compound	system	method	remark	result
hexagonal wurtzite CdSe (P6₃mc) containing 2.4×10²⁰ I per cm³ on Se sites, 1.39% of them	periodic neutral dopants, pristine r2SCAN+rVV10 cell	DFT (r2SCAN)	not checked against measurements	mean lattice strain Δa/a on cell relaxation 0.209 %; eigenstrain along the c axis 0.263 %; in-plane lattice strain (⊥ c) on relaxing the cell 0.183 %; dopant-induced linear strain normalized to dopant density 8.57 Å3; calculated ΔEg from dopant-induced strain only -0.016 eV
MgZnO2 (Pmc21) with Al on 3.12% of the Mg sites (6.6×10²⁰ cm⁻³)	ordered alloy, periodic array of neutral dopants, at the undoped r2SCAN lattice	DFT (r2SCAN)	not checked against measurements	mean lattice strain Δa/a on cell relaxation 0.015 %; Δa/a₀ on relaxing the cell -0.025 %; strain along the b lattice vector with the cell unconstrained -0.029 %; eigenstrain along the c axis 0.100 %; dopant-induced linear strain normalized to dopant density 0.23 Å3; calculated ΔEg from dopant-induced strain only -0.003 eV
F-43m GaSb containing 5.5×10²⁰ cm⁻³ of Sn_Sb defects (3.12% of Sb sites)	periodic neutral dopants, pristine r2SCAN+rVV10 cell	DFT (r2SCAN)	-	mean lattice strain Δa/a on cell relaxation -0.007 %; dopant-induced linear strain normalized to dopant density -0.12 Å3
F-43m BP containing 6.7×10²⁰ cm⁻³ of Cd_B defects (1.56% of B sites)	regularly spaced neutral dopants, constrained to the pristine r2SCAN cell	DFT (r2SCAN)	not checked against measurements	mean lattice strain Δa/a on cell relaxation 0.462 %; dopant-induced linear strain normalized to dopant density 6.90 Å3; calculated ΔEg from dopant-induced strain only 0.019 eV
HfS2 (P-3m1) with P on 1.04% of the S sites (3.1×10²⁰ cm⁻³)	bulk layered crystal, periodic array of neutral dopants, at the undoped r2SCAN+rVV10 lattice	r2SCAN+rVV10	not checked against measurements	mean lattice strain Δa/a on cell relaxation -0.036 %; eigenstrain along the c axis -0.234 %; in-plane lattice strain (⊥ c) on relaxing the cell 0.063 %; dopant-induced linear strain normalized to dopant density -1.16 Å3; calculated ΔEg from dopant-induced strain only -0.006 eV
F-43m GaSb containing 5.5×10²⁰ cm⁻³ of C_Sb defects (3.12% of Sb sites)	periodic neutral dopants, pristine r2SCAN+rVV10 cell	DFT (r2SCAN)	-	mean lattice strain Δa/a on cell relaxation -0.809 %; dopant-induced linear strain normalized to dopant density -14.72 Å3
2H-MoSe2 (P63/mmc) with V on 4.17% of the Mo sites (6.7×10²⁰ cm⁻³)	bulk layered crystal, periodic array of neutral dopants, at the undoped r2SCAN+rVV10 lattice	r2SCAN+rVV10	not checked against measurements; rough, as the carriers share unlike valleys	mean lattice strain Δa/a on cell relaxation -0.154 %; eigenstrain along the c axis -0.764 %; in-plane lattice strain (⊥ c) on relaxing the cell 0.151 %; dopant-induced linear strain normalized to dopant density -2.28 Å3; calculated ΔEg from dopant-induced strain only -0.041 eV
F-43m AlSb with [C_Al] = 1.1×10²¹ cm⁻³ (6.25% of Al sites)	periodic neutral dopants, pristine r2SCAN+rVV10 cell	DFT (r2SCAN)	not checked against measurements	mean lattice strain Δa/a on cell relaxation -0.923 %; dopant-induced linear strain normalized to dopant density -8.62 Å3; calculated ΔEg from dopant-induced strain only -0.038 eV
α-Ga2O3 (R-3c) with Ce on 1.56% of the Ga sites (6.5×10²⁰ cm⁻³)	periodic array of neutral dopants, at the undoped r2SCAN lattice	DFT (r2SCAN)	not checked against measurements	mean lattice strain Δa/a on cell relaxation 0.313 %; eigenstrain along the c axis 0.078 %; in-plane lattice strain (⊥ c) on relaxing the cell 0.430 %; dopant-induced linear strain normalized to dopant density 4.83 Å3; calculated ΔEg from dopant-induced strain only -0.110 eV
cubic SrTiO3 (Pm-3m) doped with Y on 6.25% of the Sr sites (1.0×10²¹ cm⁻³)	regularly spaced neutral dopants, constrained to the pristine r2SCAN cell	DFT (r2SCAN)	not checked against measurements; forms that distort the whole host were lower	mean lattice strain Δa/a on cell relaxation -0.086 %; dopant-induced linear strain normalized to dopant density -0.82 Å3; calculated ΔEg from dopant-induced strain only 0.006 eV
F-43m GaSb with [Sn_Ga] = 1.1×10²¹ cm⁻³ (6.25% of Ga sites)	periodic neutral dopants, pristine r2SCAN+rVV10 cell	DFT (r2SCAN)	rough, as the carriers share unlike valleys	mean lattice strain Δa/a on cell relaxation 0.710 %; dopant-induced linear strain normalized to dopant density 6.46 Å3
InGaZnO4 (R3m) containing 1.4×10²¹ cm⁻³ of La_Ga defects (11.1% of Ga sites)	periodically doped crystal with unmixed Ga and Zn layers, dopants neutral, r2SCAN cell kept as before doping	DFT (r2SCAN)	not checked against measurements	mean lattice strain Δa/a on cell relaxation 0.897 %; eigenstrain along the c axis 0.803 %; in-plane lattice strain (⊥ c) on relaxing the cell 0.943 %; dopant-induced linear strain normalized to dopant density 6.58 Å3; calculated ΔEg from dopant-induced strain only -0.101 eV
cubic ZnS (F-43m) doped with Ga on 6.25% of the Zn sites (1.6×10²¹ cm⁻³)	regularly spaced neutral dopants, constrained to the pristine r2SCAN cell	DFT (r2SCAN)	not checked against measurements	mean lattice strain Δa/a on cell relaxation 0.505 %; dopant-induced linear strain normalized to dopant density 3.17 Å3; calculated ΔEg from dopant-induced strain only -0.070 eV
Ta-doped 2H-MoS2 (P63/mmc) with 3.12% of Mo sites substituted (5.8×10²⁰ cm⁻³)	bulk layered phase, periodic dopants (q = 0), cell fixed to the undoped r2SCAN+rVV10 lattice	r2SCAN+rVV10	not checked against measurements	mean lattice strain Δa/a on cell relaxation -0.058 %; eigenstrain along the c axis -0.686 %; in-plane lattice strain (⊥ c) on relaxing the cell 0.256 %; dopant-induced linear strain normalized to dopant density -1.01 Å3; calculated ΔEg from dopant-induced strain only -0.041 eV
F-43m ZnSe containing 3.4×10²⁰ cm⁻³ of P_Se defects (1.56% of Se sites)	regularly spaced neutral dopants, constrained to the pristine r2SCAN cell	DFT (r2SCAN)	not checked against measurements	mean lattice strain Δa/a on cell relaxation -0.070 %; dopant-induced linear strain normalized to dopant density -2.04 Å3; calculated ΔEg from dopant-induced strain only 0.009 eV
F-43m AlP containing 3.8×10²⁰ cm⁻³ of Sn_Al defects (1.56% of Al sites)	regularly spaced neutral dopants, constrained to the pristine r2SCAN cell	DFT (r2SCAN)	not checked against measurements	mean lattice strain Δa/a on cell relaxation 0.074 %; dopant-induced linear strain normalized to dopant density 1.94 Å3; calculated ΔEg from dopant-induced strain only 0.004 eV
InAs (F-43m) with Pb on 3.12% of the In sites (5.6×10²⁰ cm⁻³)	periodic array of neutral dopants, at the undoped r2SCAN+rVV10 lattice	DFT (r2SCAN)	not checked against measurements	mean lattice strain Δa/a on cell relaxation 0.249 %; dopant-induced linear strain normalized to dopant density 4.48 Å3; calculated ΔEg from dopant-induced strain only -0.041 eV